compound  symmetry  system  method  remark  result
MgCl₂ (101̄4) surface  -  top Mg atom (originally bonded to 5 Cl) carrying 1 HCOO (the surface has 1 Cl fewer), 1.56 nm² supercell  r2SCAN+rVV10  -  Bader charge of the Mg atom 1.74 e; total Bader charge of the ligands -0.91 e; outward displacement of the Mg atom -0.15 Å; length of the Mg atom's shortest bond to the surface 2.37 Å; number of the Mg atom's remaining bonds to the surface 4
gas-phase dissociation Al(iPr)2 → Al(iPr) + iPr  -  -  B2GP-PLYP-D3(BJ)//ωB97X-D3(BJ)  not checked against measurements  bond dissociation energy at 0 K 1.44 eV
gaseous AlCl(NHMe)⁻  -  anion of: chloro(methylamido)aluminium  ωB97M-V//ωB97X-D3(BJ)  -  ground-state spin multiplicity 1
attack by H₂O₂, with retention of its O–O bond, that ruptures the V–O bond of a VO(OH)₂-OVO(OH)₂ cluster representing V₂O₅ in aqueous medium  -  1 M etchant, 3 more waters treated explicitly, bond from the metal to the incoming group forms first  LC-ωPBE-D3(BJ)/SMD//B3LYP-D4  this method missed its lab check; the metal has fewer neighbors than in many solids, so may react far more easily than its film; the metal may hold too few waters; ωB97M-V's barriers on metals are below measured ones; forms with a further bridge, which can be much lower, were left out  Gibbs energy barrier at 25 °C (largest rise from the reactants or any minimum reached first) 47.4 kJ/mol; log10 of the Eyring rate per bond in s⁻¹ (25 °C, 1 mol/L of etchant) 4.5
orthorhombic nickel monosilicide  Pnma  lithium diffusion via vacancies, substitutional on the Si site, paired with a Si vacancy, b < a < c setting  DFT (r2SCAN)  not checked against measurements; activation energies built on it missed their lab check  migration barrier (along [010]) 1.15 eV; upper bound on the migration barrier (in all three dimensions) 1.51 eV; top of the highest hop in which the guest moves (above the lowest guest-vacancy pair) 0.36 eV
rock-salt magnesia  -  boron diffusing interstitially, path: the lowest for long-range travel, charge +3  DFT (PBEsol)  not checked against measurements  migration barrier 2.48 eV; migration volume (positive if pressure raises the barrier) 5.9 Å³; slope of the migration barrier with tensile biaxial strain in the (001) plane (minimum over orientations) -278 meV/%; slope of the migration barrier with tensile biaxial strain in the (001) plane (maximum over orientations) 20 meV/%; slope of the migration barrier with tensile strain under uniaxial stress along [110] (minimum over orientations) -210 meV/%; slope of the migration barrier with tensile strain under uniaxial stress along [110] (maximum over orientations) 12 meV/%
isolated neutral P–Fe atom pair  -  lowest-lying state found, unrestricted orbitals  scalar-relativistic ωB97M-V  unlike r2SCAN's  net number of unpaired spins (0.5 Å apart) 1; net number of unpaired spins (1.8 Å apart) 3; net number of unpaired spins (2 Å apart) 1
Mo native oxide, modeled as a-MoO₃ with 4.1 OH/nm²  -  reaction C2H5O* → C2H4 + OH* at a full inhibitor layer of ethanol (bound by EtOH + OH* → C2H5O* + H2O; 3.4 per nm²), surface cell area 1.46 nm²  transition-state theory on optB88-vdW//r2SCAN+rVV10  r2SCAN+rVV10 missed its lab check on layers' densities and losses; from a constrained structure, not a true saddle; one patch of a glass that a learned potential made; the loss may only thin the layer; with estimated vibrations  log10 of the net rate per site in s⁻¹, ignoring competing reactions (150 °C) -3.2; log10 of the net rate per site in s⁻¹, ignoring competing reactions (250 °C) 0.0; log10 of the net rate per site in s⁻¹, ignoring competing reactions (350 °C) 2.2; log10 of the net rate per site in s⁻¹, ignoring competing reactions (450 °C) 3.8
zero-bias junction of w-Al₀.₆₇Sc₀.₃₃N(0001) with N-terminated TiN(111) on both sides  -  idealized single-domain stack with sharp interfaces, film of 8 cation planes with minority cations ordered in zigzag chains, its in-plane lattice imposed on TiN (NaCl prototype)  PBEsol on r2SCAN+rVV10 geometries  the same calculation in HSE06 missed its lab check; the electrode is strained by up to 5.6%  electron barrier (interface that the polarization points away from) 2.11 eV; electron barrier (interface that the polarization points toward) 2.13 eV; hole barrier (interface that the polarization points away from) 0.68 eV; hole barrier (interface that the polarization points toward) 0.66 eV
amorphous HfO₂ with 6.7×10¹⁴ F atoms/cm²  -  reaction Hf(CO)* + 4 F* → Hf vacancy + HfF4(CO)(g) at a top Hf atom (originally bonded to 5 F and 1 O), 1.19 nm² supercell  RPBE//r2SCAN+rVV10  not checked against measurements; a state may be metastable; one patch of a glass that a learned potential made; the surface is metastable, as it has a lower form  desorption energy of the etch product 0.86 eV
amorphous InGaZnO4  -  In atom (bonded to 5 O; 3.29 Å from the defect) at an O vacancy holding one H (charge -1; as H on metal; the missing O was bonded to 1 In, 1 Ga and 1 Zn; nearest metals In at 1.8 Å, Zn at 1.9 Å, Ga at 2.1 Å, In at 2.7 Å and In at 3.5 Å)  LAK on r2SCAN geometries  such values missed their lab check, which had only other elements; a learned potential made the glass; it may ionize in a larger cell; metals trap two of the electrons, and in HSE06 such forms are almost never as stable as charge +1  quadrupole coupling C_Q of ¹¹⁵In -171 MHz
β-gallia  C2/m  aluminum–oxygen defect pair (Al_Ga–Oᵢ), charge +1, spin 1/2, on the Ga site with 6 O at a mean 2.00 Å, about C1 symmetry, nucleus: O with 3 Ga at 1.79 to 1.92 Å, 3.55 Å from the atom with the most spin  hybrid DFT (HSE06)  -  principal ¹⁷O hyperfine value (smallest in size) 0.12 MHz; principal ¹⁷O hyperfine value (middle in size) 0.20 MHz; principal ¹⁷O hyperfine value (largest in size) -7.60 MHz; core-polarization part of the isotropic ¹⁷O hyperfine coupling 1.89 MHz